Calculated properties

- R-Nb2O5 (space group C2/m), (010) surface, 5.7 Å film: MACE-MPA-0 (machine-learned potential) E_surf 0.58 J/m^2
- Ge2NSc2Ti2(100) slab (space group #139), 6.0 Å thin film: r²SCAN E_surf 1.74 J/m^2